Computed values

ZnIn3AsSe4 in P1, no. 1, ordering with P1 symmetry, 50% of pairs unlike by GGA-PBEsol => mean atomic volume 27.0 Å³ per atom
K2PbCl4 in C2/m, no. 12, under biaxial strain of +1.6% in the (001) plane, other dimensions fixed by HSE => calculated minimum direct band gap 4.404 eV, strain energy 1.269 meV/atom, average in-plane normal stress (+ tensile, − compressive) 0.545 GPa
Cu4Al in P213, +3% biaxial strain in the (001) plane, other dimensions held by GGA-PBEsol => average in-plane normal stress (+ tensile, − compressive) 8.006 GPa
LiNO3 in R-3c, no. 167, uniaxial strain ∥ [1-100]: +0.5% by GGA-PBEsol => lowest zone-center optical phonon frequency (negative if imaginary) 130.2 1/cm, average high-frequency dielectric constant 2.710, directionally averaged long-wavelength refractive index 1.646 [experiment: unstrained LiNO3 (R-3c): refractive index = 1.735 (at 589 nm, in the basal plane)]
In4BP5 in R3m, no. 160, keeping the Ga4BP5 lattice by HSE (remark: doubtful) => calculated minimum direct band gap 0.527 eV
La2CuN3 in Immm by r²SCAN => average DOS within approximately ±0.2 eV of the Fermi level 0.496 states/eV per atom, spin polarization P close to the Fermi level -50.61 %, maximum atom-resolved spin moment 0.140 Bohr magnetons
Fe6GaSn in P-6m2, no. 187 by WC => average DOS within approximately ±0.2 eV of the Fermi level 0.593 states/eV per atom, spin polarization P close to the Fermi level -21.93 %, maximum atom-resolved spin moment 2.239 Bohr magnetons
Ti6C2O in P42/mnm by HSE => calculated energy band gap 0.00 eV
WMo3Se8 in P-6m2, no. 187 by rev-vdW-DF2 => m_e* 0.56 m_e
MgCu2SiSe4 in I-42m, no. 121 by LDA => m_e* 0.11 m_e
Cu2InBi3 in Amm2, no. 38 by GGA-PBEsol => heat of formation 0.18 eV atom⁻¹
SnGe11 in C222, no. 21, -0.5% equibiaxial strain in (010) by r²SCAN => mean atomic volume 23.6 Å³ per atom